Calculated properties

formula, space group, case, theory, remark, result
bare NiAl(110), -, "ordered monolayer of the carboxylic acid C11H5F17O2 (R-COOH → RCOO* + ½ H2, R = 1H,1H,2H,2H-perfluorodecyl)", BEEF-vdW on rev-vdW-DF2 geometries, "not checked against measurements; a small difference, which magnifies errors", "reaction energy ΔEr per molecule inserted into the monolayer (from 2.47 to 2.89 molecules/nm², negative if downhill) -2.5 eV; reaction energy ΔEr per molecule inserted into the monolayer (from 2.89 to 3.46 molecules/nm², negative if downhill) -2.1 eV"
o-Hf0.5Zr0.5O2 layer with TiN(111) contacts on both sides and a surplus of 5.6 O atoms per nm², -, "O atom (bonded to 2 Ti at 2.22 to 2.26 Å, 2 Hf at 2.26 Å and 1 La at 2.44 Å; bonded to the added La; 1.6 Å into the orthorhombic Hf0.5Zr0.5O2 from the electrode's outer plane that the polarization points towards) at La on Ti's site (0.3 Å outside the electrode's outer plane that the polarization points towards) in a stack", LAK ΔSCF on r²SCAN geometries, atoms' shifts narrowly missed their lab check; one small model of the interface; the oxide has a head-to-head domain wall; the shift's zero is unsure by a few tenths of an eV, "O 1s XPS shift relative to the mean line of pristine orthorhombic-phase Hf0.5Zr0.5O2, 3 to 5.5 Å from the metal -0.73 eV"
amorphous Al2O3 with a surface OH density of 7.2 nm⁻², -, "O atom (bonded to P, and to Al of the surface) of intact adsorbed BuPO3H2, 0.45 nm⁻² coverage", PBEsol ΔSCF on r²SCAN+rVV10 geometries, "its lab check passed, but had no case like this; one small patch, and a learned potential made the glass; the surface is metastable, as it has a lower form", "O 1s binding energy (referenced to the vacuum level of the adsorbate-free surface, calibrated to one measured line) 537.33 eV; EB(O 1s) − EB(substrate O 1s) 1.29 eV"
dissociation of adsorbed IrH(PF3)4 into adsorbed Ir(PF3)4 and H on N-precovered Ir(111) (3.7 N atoms per nm²), -, 1.61 nm² surface supercell, optB88-vdW//rev-vdW-DF2, "the same calculation in rev-vdW-DF2 missed its lab check on clean surfaces' barriers; an adsorbed state may be short-lived; the barrier may be too low, as DFT didn't follow the whole path", "forward activation barrier from the adsorbed reactant 0.51 eV; Ea of the reverse step, with the products adsorbed apart as the reference 1.04 eV"
diamond cubic Si, Fd-3m, "S on Si's site next to Sb on Si's site, net spin 0 μB at charge +1 and 1 μB at charge 0", r²SCAN + one-dimensional multiphonon theory with HSE06 coupling, "it has rearranged away from the named sites; depends on the cell's size; from an extrapolated curve; near or past the s-wave limit, so it only shows fast capture; depends on where the coupling is taken; such values missed their lab check badly, and real capture can be far faster", "direct nonradiative multiphonon electron capture cross section at T = 300 K, initial charge state +1 2.7e-13 cm²"
gaseous C6F6, -, name: hexafluorobenzene, binary-encounter-Bethe (BEB) theory on G0W0 levels//ωB97X-D3(BJ), this method missed its lab check, σ_max (total electron-impact ionization) 16.3 Å²
amorphous SiO2 surface with Si-CH3 species at an areal density of 4.1 nm⁻², -, "C atom (in C5H10O2; bonded to 3 H and C; one of 3 alike) of reacted tBuCOOH (turned into C6H13O2 (with CH3 from the slab, on Si)), 0.69 nm⁻² coverage", HSE06 ΔSCF on r²SCAN+rVV10 geometries, "not checked against measurements; one small patch, and a learned potential made the glass; other products may be lower", "core-level C 1s binding-energy shift (relative to C bonded to 3 H and C in gaseous tBuCOOH, a mean over 3 such atoms) -1.16 eV"
third transition state in the aqueous cleavage of the Si-O bond of SiF3-OTi(OH)3 (a cluster model of a silicate of Ti) by HF with H3O⁺, -, "3 further explicit waters, etchant at 1 mol/L, its parts already together, associative path; at this point: Si-O breaks and H transfer", ωB97M-V/SMD//B3LYP-D4, -, Si–O(leaving group) Wiberg bond index 0.18; partial charge on the central Si from IAO population analysis 2.01 e; IAO charge q(O) of the leaving atom -0.54 e
m-HfO2, -, "defect pair of a N-on-O substitution and an Y-on-Hf substitution, charge +3, spin 1/2, on the O site with 3 Hf at a mean 2.08 Å, about C1 symmetry, nucleus: N with 2 O at 1.34 to 1.36 Å, 2 Hf at 2.47 to 2.58 Å and 1 Y at 2.95 Å, part of the defect and with the most spin", HSE06, -, p contribution to the site's PAW-sphere spin magnetisation 0.486 electrons
TiCl4 adsorbed on Al-terminated γ-TiAl(110) precovered with 8.8 CH3 per nm², -, 1.37 nm² surface supercell, rev-vdW-DF2, "this method missed its lab check on clean surfaces; the surface itself rearranges; the layer rearranges into a higher form than its reference, and a lower one may exist; the layer has a lower arrangement that the search missed; the search may have missed a lower arrangement of the layer; may include a further rebuilding of the surface; the layer is metastable", E_ads (negative if bound) -1.24 eV; adsorption energy difference from the bare surface (positive if weaker) 1.21 eV
O diffusion along the bcc-W Σ13 (431)[-111] symmetrical tilt grain boundary, -, -, PBEsol, the same calculation in r2SCAN missed its lab check, "relative energy of substitutional O, referenced to the most stable O state there 0.97 eV; energy of interstitial O above the most favourable O configuration there 0.00 eV"
bare Rh(111), -, "ordered monolayer of the thiol C10H5F17S (R-SH → RS* + ½ H2, R = 1H,1H,2H,2H-perfluorodecyl), 2.68 molecules per nm², 1 per cell", optB88-vdW on rev-vdW-DF2 geometries, not checked against measurements, "average reaction energy per adsorbate (uncoated surface and gas as reference, negative = favourable) -3.06 eV"
β-Si3N4(0001) with surface densities of 6.0 nm⁻² for NH2 and 6.0 nm⁻² for NH, -, "gain peak (mostly the bend of NH bonded to Hf and Si) in the infrared difference spectrum (after less before, reacting groups only, field normal to the surface, 20 cm-1 line width) of the step N-H* + N-HfCl3* → (N)2HfCl2* + HCl (earlier: HfCl4 binds at N-H and loses Cl as HCl), 1.5 nm² supercell", r²SCAN+rVV10, not checked against measurements; the product may have lower forms, ΔIIR gained per cell (equal-height single line) 14 km/mol
a-In–Ga–Zn–O with cation ratio In:Ga:Zn = 1:4:1, -, "In atom (bonded to 5 O; 2.97 Å from the defect) at interstitial H (charge -1; as a hydroxyl; nearest metals Ga at 2.4 Å, Ga at 2.7 Å, In at 2.8 Å, In at 3.0 Å and Ga at 3.1 Å)", r²SCAN, "not checked against measurements; a learned potential made the glass; metals trap two of the electrons, and in HSE06 such forms are almost never as stable as charge +1; without the cell's charged background, about 0.2 eV higher per unit of positive charge; with the core hole its sign may differ", "ΔEB(In 1s, initial state) with respect to the pristine-film In average -0.41 eV; In 1s BE shift (initial state only, same atom, defective minus pristine) -0.05 eV"
ZrB2, P6/mmm, "C migration by the interstitial mechanism, on the way C takes a site of B and pushes that atom out", r²SCAN+rVV10 on rescaled r²SCAN geometries, not checked against measurements, energy barrier to diffusion parallel to the (001) plane uncorrected for zero-point vibrations 1.29 eV; migration energy Em within the (001) plane including r2SCAN ZPE 1.24 eV
amorphous In-Ga-O with In:Ga = 1:5, -, "Ga atom (neighbours O at 1.80, 1.81, 2.03 and 2.03 Å; nearest metal Ga at 2.76 Å; 2.16 Å from the defect) at an O vacancy (charge +2; the missing O was bonded to 3 Ga; nearest metals Ga at 2.2 Å, Ga at 2.3 Å, Ga at 2.3 Å, Ga at 3.4 Å and In at 3.4 Å)", LAK on r²SCAN geometries, such values missed their lab check; a learned potential made the glass, C_Q(⁷¹Ga) -45.1 MHz; asymmetry parameter η of the electric field gradient tensor 0.55